RuCo<sub>4</sub>Cu (C2/m) by MACE-MPA-0 (machine-learned potential) -> lowest optical phonon at the zone centre (negative if imaginary) 101.1 cm⁻¹
ZrMoSi4 (Cmme) by r2SCAN -> formation energy -0.3 eV per atom
ordered Ta<sub>0.5</sub>Nb<sub>0.5</sub>N (P-6) by PBEsol -> volume 11 Å³ per atom
TiAl (P-6m2), (0001) biaxial strain, ε = +2% by PBE -> density of states within about 0.2 eV of the Fermi level 1.362 states/eV per atom, mean Fermi velocity 2.828 10⁵ m/s, energy relative to the unstrained cell 7.057 meV/atom, mean in-plane stress, positive in tension 3.422 GPa
TiVO<sub>4</sub> (P2<sub>1</sub>/c), -1.5% biaxial strain in (001), no Poisson relaxation by r2SCAN -> mean distance to the nearest neighbour 1.896 Å, shortest distance from O to its first shell of neighbours 1.872 Å, longest distance from O to its first shell of neighbours 1.962 Å
CuAuTe<sub>2</sub> (R-3m) by WC -> formation energy 0.1 eV per atom
CaCd2ZnO4 (Pm), +3.6% shear strain between [010] and [001] by PBE -> mean distance to the nearest neighbour 2.114 Å, shortest distance from O to its first shell of neighbours 1.978 Å, longest distance from O to its first shell of neighbours 2.307 Å
Sn3PtS7Se (R3m) by PBE (remark: doubtful) -> mean electronic relative permittivity 7.899, long-wavelength refractive index (mean over directions) 2.811